amorphous phase of Hf$_{2}$Si$_{2}$O$_{5}$N$_{2}$, reaction Hf-N + HF → Hf-F + H-N of one molecule with one Hf-N bond, at one 2.33 Å bond picked for a low transition state, with the attacked Hf bonded to 3 N and 2 O, and the leaving N to 2 Si and 2 Hf at angles of 85°, 87° and 141° to the bond
functional: r2SCAN+rVV10
remark: this method missed its lab check on reaction energies; a learned potential made the glass; other bonds change too; the search is unsure in glasses with a metal; the molecule falls apart with no barrier; the attacked bond doesn't fully break
free energy of reaction (each gas at 1 bar, 25 °C): -1.07 eV
free energy of reaction (each gas at 1 bar, 400 °C): -0.47 eV
free energy of reaction (each gas at 1 bar, 900 °C): 0.29 eV

unsupported (111) nanosheet comprising 5 cationic layers of orthorhombic Pca21-HfO$_{2}$, top and bottom surfaces each with 6 adsorbed H$_{2}$O per 45 Å² cell, polar direction c
functional: one-shot HSE06 on r2SCAN+rVV10 orbitals and geometries
remark: not checked against measurements
energy of the crystal that it was cut from relative to the bulk monoclinic (P21/c) phase: 71.9 meV per cation

hydroxylated α-Al2O3(0001), with 15.3 bridging OH per nm², O atom (in a molecule with no bond to the surface; bonded to C; accepting 2 H bonds from O) of intact adsorbed acetylacetone (enol), coverage 0.73 per nm²
functional: r2SCAN on r2SCAN+rVV10 geometries
remark: less sure, as electrons probably drifted into a level that the hole pulls down
Bader charge of O (with the core hole, counting its charge): -0.72 e
adsorbate's gain of Bader electrons with the core hole (which overstates the charge transfer): 0.14

gaseous Rh(thd)(CO), name: carbonyl(2,2,6,6-tetramethyl-3,5-heptanedionato)rhodium
functional: B2GP-PLYP-D3(BJ)//ωB97X-D3(BJ)
remark: not checked against measurements
vertical ionization energy: 7.66 eV
adiabatic ionization energy: 7.52 eV
vertical electron affinity: 1.40 eV
adiabatic electron affinity: 1.83 eV
anion vertical detachment energy: 2.63 eV

O-covered Mo(110) (0.50 ML, threefold sites, 2×1), N atom (bonded to N and C, and to 2 Mo of the surface) of intact adsorbed benzotriazole, surface coverage 0.89 nm⁻²
functional: r2SCAN+rVV10
bond length N-N: 1.36 Å
bond length N-C: 1.39 Å
shortest bond length N-Mo (to the surface): 2.23 Å
longest bond length N-Mo (to the surface): 2.30 Å
height above the adsorbate-free surface's top heavy atom: 0.7 Å

pristine TiN(100) against an amorphous SiO$_{2}$ surface carrying 4.1 OH groups per nm², initial uptake of tricarbonyl(trimethylenemethane)ruthenium after the inhibitor trimethoxy(propyl)silane (100 Pa; a full layer wherever it stays), precursor partial pressure 10 Pa
functional: transition-state theory on r2SCAN+rVV10 (no better than guessing on published processes)
remark: this method missed its lab check on sticking probabilities; first steps on ideal surfaces, not a film's selectivity; one patch of a glass that a learned potential made; the limits are for a further step that takes 1 s or no time; the reference surface relaxed to a lower form; the slab has a lower form; this approach missed its lab check on selectivity
lower limit of log10 of the uptake rate on TiN(100) over that on SiO2 (150 °C): -12.6
lower limit of log10 of the uptake rate on TiN(100) over that on SiO2 (250 °C): 3.7
lower limit of log10 of the uptake rate on TiN(100) over that on SiO2 (350 °C): 1.2
upper limit of log10 of the uptake rate on TiN(100) over that on SiO2 (150 °C): 0.3
upper limit of log10 of the uptake rate on TiN(100) over that on SiO2 (250 °C): 8.7
upper limit of log10 of the uptake rate on TiN(100) over that on SiO2 (350 °C): 10.1

isolated system of one neutral silicon atom and one neutral phosphorus atom, lowest electronic state found, unrestricted calculation
functional: scalar-relativistic r2SCAN
net number of unpaired spins (0.125 Å apart): 1
net number of unpaired spins (0.15 Å apart): 1
net number of unpaired spins (0.2 Å apart): 1
net number of unpaired spins (0.25 Å apart): 1
net number of unpaired spins (0.35 Å apart): 3
net number of unpaired spins (0.4 Å apart): 3

reaction Mo(Cp)* → Mo(cyclo[CCHCHCHCH])* + H* on Mo/N-terminated β-Mo2N(001)
functional: rev-vdW-DF2
remark: this method missed its lab check
activation barrier from the adsorbed reactant: 0.64 eV

Si-O bond breaking by HF in the water-solvated Si(CH$_{3}$)(OH)$_{2}$-OH cluster model of a low-permittivity organosilicate, 3 additional explicit water molecules, 1 M etchant, associative mechanism
functional: DLPNO-CCSD(T)/CBS//B3LYP-D4 plus ωB97M-V/SMD solvation
remark: this method missed its lab check; in ωB97M-V/SMD it lies below a neighboring minimum, so is no barrier from that side
Gibbs energy of the second transition state relative to the separated reactants (2 H transfers, 25 °C): 73.6 kJ/mol
Gibbs energy of the third transition state relative to the separated reactants (Si-O breaks, 25 °C): 26.5 kJ/mol

otherwise H-saturated Si(110), reaction PH2C(CH3)3(g) → PHC(CH3)3* + H* (dissociative adsorption) at two bonded surface atoms (bare Si and bare Si), 1.25 nm² surface cell
functional: rev-vdW-DF2//r2SCAN+rVV10
remark: r2SCAN+rVV10 missed its lab check on barriers
activation barrier (from the adsorbed state): 0.70 eV
transition-state energy (relative to the separated reactants): -0.70 eV
reverse barrier: 1.28 eV

isolated system of one neutral tungsten atom and one neutral bismuth atom, ΔE = E$_{pair}$ − ΣE_atom, lowest electronic state identified
functional: scalar-relativistic LDA
remark: not checked against measurements; lacks spin-orbit coupling, which matters here
interaction energy (2 Å apart): 0.692 eV
interaction energy (2.2 Å apart): -2.699 eV
interaction energy (2.4 Å apart): -3.752 eV

Zn/V co-doped zinc-blende AlN (4.17% Zn and 2.08% V, as fractions of cation sites), unstressed, disorder represented by a single Al$_{45}$Zn$_{2}$VN$_{48}$ quasirandom cell
functional: PBEsol
remark: not checked against measurements
energy relative to the wurtzite phase: 49.8 meV per formula unit

adsorbed CO on Ru(0001) with preadsorbed O at 5.9 atoms/nm², surface cell area 1.02 nm²
functional: rev-vdW-DF2
net Bader charge on the adsorbate: -0.16 e
work function change on adsorption: 0.13 eV
highest harmonic wavenumber of the adsorbate: 1987 cm-1

hexagonal Rh$_{3}$LuB$_{2}$ in P6/mmm, cell and coordinates from the r²SCAN meta-GGA
functional: r2SCAN + Boltzmann transport with a constant mean free path
remark: this method missed its lab check; may not be converged; the bands' parts of the mean Hall coefficient nearly cancel, so unequal scattering could change even its sign; so anisotropic that a polycrystal's value can lie far from the mean
ordinary weak-field Hall coefficient at 295 K (negative if electron-like) (field along a): 1.82 ×10⁻¹⁰ m³/C
ordinary weak-field Hall coefficient at 295 K (negative if electron-like) (field along c): 1.14 ×10⁻¹⁰ m³/C
ordinary weak-field Hall coefficient at 295 K (negative if electron-like) (averaged over directions): 1.59 ×10⁻¹⁰ m³/C

isolated system of one neutral fluorine atom and one neutral indium atom, ΔE = E$_{pair}$ − ΣE_atom, lowest electronic state identified
functional: scalar-relativistic r2SCAN
remark: not checked against measurements
interaction energy (0.5 Å apart): 884.0 eV
interaction energy (0.6 Å apart): 493.0 eV
interaction energy (0.7 Å apart): 289.3 eV
interaction energy (0.8 Å apart): 176.8 eV
interaction energy (0.9 Å apart): 111.3 eV
interaction energy (1 Å apart): 70.69 eV

F_1 on monolayer WSe$_{2}$
functional: r2SCAN+rVV10
remark: this method missed its lab check on barriers; may depend on the cell and k-mesh
hopping diffusion barrier in the easiest direction: 0.233 eV